(001) orthorhombic WYN2 surface (space group Pnma), film thickness 15.6 Å | hybrid DFT (HSE06) (remark: doubtful) | E_vac − E_F: 4.3 eV